We ran r2SCAN+D3(BJ)-ATM on neutral V$_\text{Al}$ (12-fold site) in RhCu$_{2}$Al$_{4}$ [Cmmm] (42-site supercell) and found that its density of states within about 0.4 eV of the Fermi level is 0.247 states/eV per atom. We ran SOGGA on neutral V$_\text{Ba}$ in BaZnOS [Pca2$_{1}$] (supercell size: 32 atoms, reference: pure elements) (remark: doubtful: it includes the strain energy of another functional's geometry) and found that its formation energy is 7.2 eV. We ran r²SCAN on Ta3NbC2N2 [P-6m2] and found that its formation energy is -0.8 eV per atom. When Mn$_\text{Nb}$ in TiTa$_{6}$Nb$_{2}$ [P$\bar{3}$m1] (substituted fraction x = 1/8) is calculated with HSE06, the density of states within about 0.4 eV of the Fermi level is 1.017 states/eV per atom.